Computed values

diamond cubic Si [Fd-3m], interstitial O atom next to a Pt substitutional (O<sub>i</sub>–Pt<sub>Si</sub>), charge +1, spin 1/2, about Cs symmetry, nucleus: Si with 4 Si at 2.35 to 2.37 Å, 4.01 Å from the atom with the most spin, mean of 2 alike by PBEsol on HSE06 geometries (remark: probably depends on the cell's size) → net spin on the atom (in its Voronoi cell) 0.027 electrons